Computed values

compound & symmetry & case & functional & remark & result \\
\hline
α-cristobalite SiO2(101) slab with single (Q3) silanols at a coverage of 4.9 nm⁻² & - & Ta atom (in C8H24N4Ta; bonded to 4 N, and to O of the surface) of the adsorbed product of the step O-H* + Ta(NMe2)5 → O-Ta(NMe2)4* + HNMe2, adsorption density 0.61 nm⁻² & HSE06 ΔSCF on r2SCAN+rVV10 geometries & not checked against measurements; the product may have lower forms; less sure for a transition metal in a compound & core-level Ta 4f7/2 binding-energy shift (relative to Ta bonded to 5 N in gaseous Ta(NMe2)5) 0.92 eV \\
α-Al2O3 & No. 167 & phosphorus interstitial, charge state +3, free-carrier scattering neglected, defect concentration 1 × 10²⁰ cm⁻³, T = 300 K, RTA & HSE06 (partly with r2SCAN force constants) + T-matrix and Boltzmann transport & the same calculation in r2SCAN missed its lab check on dopants that give free carriers; the defect's scattering is probably a little low & phonon frequency (below which 50% of the heat is carried) 3.7 THz; phonon mean free path (below which 50% of the heat is carried) 73 nm \\
fluorinated monoclinic HfO2(001), with 7.6 bridging F per nm² & - & recoil ejection of O from the surface, O atom 1.71 Å below the topmost atom, with 3 O-Hf bonds to the surface, 12.16 eV recoil along the outward surface normal, 1.06 nm² cell, 0 K, single trajectory & r2SCAN molecular dynamics & - & force pulling the O back (at 45.47 fs) 1.37 eV/Å; force pulling the O back (at 58.73 fs) 0.71 eV/Å; force pulling the O back (at 74.39 fs) 0.41 eV/Å \\
gas-phase reaction YCp2(OMe) → YCp2 + OMe & - & - & PBE0-D3(BJ) & not checked against measurements & bond dissociation enthalpy at 298 K 455.9 kJ/mol; reaction entropy at 298 K and 1 bar 151 J/(mol K) \\
Gd substituting for Hf at the 180° domain wall on (010) in ferroelectric orthorhombic (Pca2_1) HfO2 & - & tetragonal order parameter of opposite sign on the two sides, polar layers in registry, local Pbca stacking, charge q = -1, defect at (0, 0, 0) referred to the nonpolar parent cell, 53 Å² of wall per defect, wall moves by O shifting across the cation plane & HSE06 on r2SCAN+rVV10 geometries & not checked against measurements & barrier for the same area of wall without the defect 0.930 eV \\
amorphous Si3N4 with 4.3×10¹⁴ cm⁻² NH2 and 4.3×10¹⁴ cm⁻² NH & - & reaction N-H* + Hf(OtBu)4 → N-Hf(OtBu)3* + tBuOH (Hf(OtBu)4 = tetrakis(tert-butoxo)hafnium) at a full inhibitor layer of acetic acid (bound by AcOH + NH2* → C2H3O2* + NH3; 4.3 per nm²), less one molecule per cell,, A = 1.16 nm², P = 10 Pa & transition-state theory on HSE06-D3(BJ)//r2SCAN+rVV10 & not checked against measurements; its edge-sharing tetrahedra may be unusually reactive; one patch of a glass that a learned potential made; the slab has a lower form; with estimated vibrations & log10 of the reverse rate constant in s⁻¹ (250 °C) 9.9; log10 of the reaction probability per collision (250 °C) -23.2 \\
diamond cubic Si & - & complex formed by arsenic on a lattice site and platinum on a lattice site, charge -1, spin 1, about C3v symmetry, nucleus: Si with 4 Si at 2.36 Å, 7.69 Å from the atom with the most spin, mean of 6 alike & r2SCAN on HSE06 geometries & the ground state is unsure; sensitive to the k-mesh; rough, as it's sensitive to the k-mesh; the isotropic part lacks core polarization & isotropic ²⁹Si hyperfine coupling a -4.51 MHz; axial ²⁹Si hyperfine coupling b (A∥ = a + 2b) -0.86 MHz \\
the reaction Ti(N(CH3)2)3Cp(g) + 3 Al(C2H5)3(g) → Al3Ti(s) + 3 CH3NCH2(g) + 23/2 C2H4(g) + 7/2 H2(g) & - & - & RPBE//rev-vdW-DF2 & this method missed its lab check, putting depositions too far uphill & electronic reaction energy 9.58 eV; reaction free energy with each gas at 1 bar (200 °C) -1.09 eV; reaction free energy with each gas at 1 bar (300 °C) -3.02 eV; reaction free energy with each gas at 1 bar (400 °C) -4.92 eV \\
brookite TiO2(001) (Pbca, free-standing slab, 6 cation layers) & - & top and bottom surfaces each with 2 HCl added per 50 Å², Miller indices of the 9.2 × 5.4 × 5.1 Å cell & r2SCAN on r2SCAN+rVV10 geometries & not checked against measurements; sensitive to the arrangement of H & magnitude of the difference between its faces' vacuum levels 0.00 eV \\
AlCl + O⁺ + 2e⁻ channel in the electron ionization of gas-phase AlOCl & - & - & ωB97M-V//ωB97X-D3(BJ) & not checked against measurements & thermochemical threshold energy at 0 K 17.96 eV \\
Si–N bond cleavage by aqueous OH⁻ in the silicon nitride cluster model Si(NH2)(OH)2-NHSiH3 & - & 1 M etchant, 3 more waters treated explicitly, associative channel & ωB97M-V/C-PCM//B3LYP-D4 & this method missed its lab check; the change with temperature is unreliable; probably overstates the barrier, as another protonated group would leave first; ωB97M-V's Si-N barriers are far below those from measured etch rates & log10 of the Eyring rate per bond in s⁻¹ (80 °C, 1 mol/L of etchant) 3.6 \\
gas-phase dissociation RuMeF → RuF + CH3 & - & - & B2GP-PLYP-D3(BJ)//ωB97X-D3(BJ) & not checked against measurements & bond dissociation energy at 0 K 2.47 eV \\
O vacancy near the interface of a-Al2O3 on In2O3(001) in the bixbyite (Ia-3) structure & - & 2.4 Å into the bixbyite In2O3 from interface 1, total charge 0, reaction: the O vacancy + H2 → 2 H on its cations & HSE06 & one path at one site in one model; the products have a lower arrangement; not checked against measurements & energy of the final state relative to the neutral site alone and H2 in the gas 0.56 eV \\
reaction Co(iPr-amd)2(g) + AlH(CH3)2(g) → CoAl(s) + 2 CH3CN(g) + 5 C2H4(g) + 2 HCN(g) + 5/2 H2(g) + 2 CH4(g) & - & iPr-amd: N,N'-diisopropylacetamidinate & r2SCAN+rVV10//rev-vdW-DF2 & this method missed its lab check, putting depositions too far uphill & electronic reaction energy 8.31 eV; reaction free energy with each gas at 1 bar (200 °C) -1.03 eV; reaction free energy with each gas at 1 bar (300 °C) -2.72 eV; reaction free energy with each gas at 1 bar (400 °C) -4.40 eV \\
the gas-phase ligand exchange Si(CH3)3(N(CH3)2) + AlH3 → SiH(CH3)2(N(CH3)2) + AlH2(CH3) & - & - & ωB97X-D3(BJ) & - & reaction entropy at 298 K and 1 bar 33.5 J/(mol K); zero-point contribution to the reaction enthalpy 2.6 kJ/mol \\
bixbyite In2O3 & Ia-3 & Li on In's site, C2-symmetric In site, charge -2, no free-carrier scattering & PBEsol (partly with r2SCAN force constants) + T-matrix and Boltzmann transport & the same calculation in r2SCAN missed its lab check on dopants that give free carriers; the defect's scattering is probably a little low; the change in the bonds probably reaches beyond the atoms calculated; rough, as an atom is too loosely held to be harmonic & threshold defect concentration (lowering the lattice thermal conductivity at 300 K by 10%) 5.3e+19 cm⁻³; threshold defect concentration (lowering the lattice thermal conductivity at 300 K by 50%) 8.9e+20 cm⁻³ \\
interstitial O atom at the TiN(111)/Al3Sc(111) coincidence interface with N termination on the TiN side & - & one solute atom per 0.87 nm², with TiN strained -3.4% and -3.4% to fit a 1:4 surface-cell match at 0° rotation & r2SCAN & not checked against measurements; an idealized interface, with no sites tried inside the TiN; the fracture surfaces are metastable; the conductor would break within itself first & free-surface segregation energy from an interstitial site in bulk Al3Sc (negative if bound) (solute on the TiN fracture surface) 2.78 eV \\
5-layer stack of WSe2 in AbA CaC BcB CbC BaB stacking & - & stacking listed bottom to top, anions in uppercase & rev-vdW-DF2 with spin-orbit coupling & not checked against measurements & mean electrostatic potential at layer 2's atoms minus layer 1's (from the bottom) 61.2 mV; mean electrostatic potential at layer 3's atoms minus layer 2's (from the bottom) 51.8 mV; mean electrostatic potential at layer 4's atoms minus layer 3's (from the bottom) -0.1 mV; mean electrostatic potential at layer 5's atoms minus layer 4's (from the bottom) -60.1 mV \\
amorphous oxide with a metal composition of In:Ga:Zn = 5:1:3 & - & O atom (bonded to 2 Ga and 2 Zn; 3.93 Å from the defect) at an O vacancy (charge 0; the missing O was bonded to 1 Ga and 2 Zn; nearest metals Ga at 1.6 Å, Zn at 1.7 Å, Zn at 1.8 Å, In at 3.0 Å and Ga at 3.4 Å) & r2SCAN & not checked against measurements; a learned potential made the glass; with the core hole its sign may differ & initial-state O 1s binding-energy shift (relative to its element's mean in the defect-free film) 0.71 eV; initial-state O 1s binding-energy shift (relative to the same atom without the defect) -0.04 eV \\
rutile TiO2 with 2 Y for Ti and 1 O vacancy in 8 formula units & - & lowest arrangement found, stress-free, space group Imm2 & LDA & not checked against measurements & calculated band gap 2.54 eV \\
β-Ga2O3 & - & rhodium substitutional on gallium, energetically preferred configuration in each charge state & r2SCAN & the supercell may bias an open shell's anisotropy; not checked against measurements & slope of the formation energy with tensile biaxial strain in the (001) plane (charge +1, Fermi level at the valence band top) -24 meV/%; slope of the formation energy with tensile strain under uniaxial stress along [100] (charge +1, Fermi level at the valence band top) 10 meV/% \\
elementary step CH3C(C)C(CH2)CH3* + * → CH3C(CH2)C(C)CH2* + H* on Ru(10-15) & - & - & harmonic transition-state theory on RPBE//rev-vdW-DF2 & - & log10 of the forward rate constant in s⁻¹ (200 °C) 12.3; log10 of the forward rate constant in s⁻¹ (300 °C) 12.4; log10 of the forward rate constant in s⁻¹ (400 °C) 12.4; log10 of the backward rate constant in s⁻¹ (300 °C, per site at unit coverages) 7.9 \\
amorphous InGaZnO4 & - & Ga atom (bonded to 4 O; 3.05 Å from the defect) at an O vacancy holding one H (charge +1; as H on metal; the missing O was bonded to 1 In, 1 Ga and 1 Zn; nearest metals Ga at 2.0 Å, In at 2.3 Å, Zn at 2.5 Å, Ga at 2.8 Å and Ga at 3.2 Å) & r2SCAN & such values missed their lab check; a learned potential made the glass & quadrupole coupling C_Q of ⁷¹Ga 19.5 MHz; field-gradient asymmetry η 0.75 \\
[Al(H2NSO3)(H2O)5]2+ in water & - & octahedral, singlet, ligand bound by 1 sulfuryl O; ligand, in any protonation state: sulfamate & ωB97M-V/SMD//B3LYP-D4 with no outer waters & - & intrinsic atomic orbital charge on Al 1.53 e; intrinsic atomic orbital charge on the H2NSO3 ligand -0.57 e; mean intrinsic atomic orbital charge per water ligand 0.21 e; intrinsic atomic orbital charge on the most positive H 0.461 e \\
Tb-substituted polar orthorhombic ZrO2 with Tb on 6.25% of cation sites and 1.56% of the O sites vacant to compensate it & - & fully relaxed, one Zr30Tb2O63 special quasirandom structure (SQS), single-domain, x_1 along the long axis and x_3 along P, with P referenced to fluorite & r2SCAN+rVV10 & not checked against measurements & piezoelectric constant d33 -2.0 pm/V; piezoelectric constant d31 -0.1 pm/V; piezoelectric constant d32 -3.8 pm/V; piezoelectric constant d15 -0.5 pm/V; piezoelectric constant d24 10.9 pm/V; piezoelectric constant d33,f of a clamped film (along c) -3.29 pm/V \\
the reaction CFO* → CO* + F* on Ir(211) & - & - & harmonic transition-state theory on rev-vdW-DF2 & this method missed its lab check on barriers; the saddle is mainly another motion than the bond's breaking & log10 of the forward rate constant in s⁻¹ (200 °C) 7.6; log10 of the forward rate constant in s⁻¹ (300 °C) 8.6; log10 of the forward rate constant in s⁻¹ (400 °C) 9.3; log10 of the backward rate constant in s⁻¹ (300 °C, per site at unit coverages) -1.4 \\
AlN(10-10), with one NH2 on each top Al and one H on each top N & - & reaction N-AlMe(OiPr)* + NH2 → N-Al(OiPr)(CH2)* + NH3 (hydrogen abstraction by a radical; following N-H* + AlMe2(OiPr) → N-AlMe(OiPr)* + CH4; the grafted Al is bonded to one N and one NH2 of the surface), 0.93 nm² cell & rev-vdW-DF2//r2SCAN+rVV10 & not checked against measurements & activation barrier (from the adsorbed state) 0.06 eV; transition-state energy (relative to the separated reactants) -0.19 eV; reverse barrier (from the adsorbed products) 0.56 eV; overall barrier (largest rise from any state to a later one, desorption included) 0.23 eV \\
Ta-terminated rock-salt TaN(111) / L12 Al3Sc(111) junction & - & stack given from the bottom upwards, 13:4 matched surface cells, coherency strain up to 1.6%, azimuthal misorientation 14° between successive crystals' close-packed rows & LAK + Landauer transport & the same calculation in r2SCAN missed its lab check on sharp joins of pure metals; an idealized interface & specific resistance 2.06 fΩ m²; mean electron reflection probability (incident from the lower TaN) 81.5 %; mean electron reflection probability (incident from the upper Al3Sc) 43.9 %; Landauer conductance per area 0.3050 ×10¹⁵ S/m² \\
gas-phase reaction [SrH2]2 → 2 SrH2 & - & - & a collision-limit estimate on ωB97M-V//PBE0-D3(BJ) & not checked against measurements & log10 of an upper bound on the high-pressure rate constant in s⁻¹ (200 °C) -8.1; log10 of an upper bound on the high-pressure rate constant in s⁻¹ (300 °C) -3.6; log10 of an upper bound on the high-pressure rate constant in s⁻¹ (400 °C) -0.5 \\
gaseous SbH2(OEt) & - & - & PBE0-D3(BJ) & - & Sb-H distance (centre to ligand) 1.724 Å; Sb-O distance (centre to ligand) 1.959 Å; intrinsic atomic orbital charge on the central Sb 0.72 e; Bader charge on the central Sb 1.32 e \\
amorphous In-Ga-Zn oxide (In:Ga:Zn = 2:1:1) & - & In atom (bonded to 5 O at 2.05 to 2.27 Å), defect-free, quenched sample 1 & r2SCAN & such values missed their lab check, which had only other elements; a learned potential made the glass & quadrupole coupling C_Q of ¹¹⁵In -274 MHz; field-gradient asymmetry η 0.75 \\
dissociative ionization channel e⁻ + [MgF2]2(g) → MgF2⁺(g) + MgF2(g) + 2 e⁻ & - & - & r2SCAN-D4//ωB97X-D3(BJ) & not checked against measurements & thermochemical threshold energy at 0 K 14.78 eV \\